DFT results

Q: What does HSE06+D3(BJ) give for Hf2Se4I3Br (P1)?
A: The enthalpy of formation is -1.20 eV atom⁻¹.

Task: estimate the OFR2 result for GaAu3Ca2 (Pmm2).
Answer: enthalpy of formation -0.70 eV atom⁻¹

Task: estimate the AM05 result for Zn2HfSi (P4/mmm).
Answer: enthalpy of formation -0.37 eV atom⁻¹

Task: estimate the hybrid DFT (HSE06) result for Pd2AgSn (P4/mmm) (remark: doubtful: it includes the strain energy of another functional's geometry).
Answer: enthalpy of formation -0.46 eV atom⁻¹

Task: estimate the SevenNet-l3i5 (machine-learned potential) result for Na2HOCl (P21/m).
Answer: enthalpy of formation -1.53 eV atom⁻¹

Q: What does PET-OMat-S (machine-learned potential) give for Co2FeIr6Zr3 (C2/m) (remark: not the ground state)?
A: The enthalpy of formation is -0.54 eV atom⁻¹.

Task: estimate the DFT (PBEsol) result for NiNbBaAs2 (I-4m2).
Answer: enthalpy of formation -0.73 eV atom⁻¹

Q: What does PET-OMAD-S (machine-learned potential) give for BiHf2Zn2Sb (Imma)?
A: The enthalpy of formation is -0.25 eV atom⁻¹.